Calculated properties

Within r²SCAN+rVV10, a wurtzite ZnO(0001) capacitor with Re(0001) electrodes under short-circuit boundary conditions (8 cation planes thick, hcp Re strained to fit the film, single domain, at the interface that the polarization points away from) (remark: not checked against measurements; an interface reacted) is found to have a number of contacts per unit area between film O and electrode Re atoms of 25.9 per nm², a d_min(O_film–Re_electrode) of 2.08 Å, an avg. contact length, film O to electrode Re of 2.13 Å, a number of contacts per unit area between film Zn and electrode Re atoms of 29.6 per nm², a d_min(Zn_film–Re_electrode) of 2.74 Å and an avg. contact length, film Zn to electrode Re of 3.03 Å.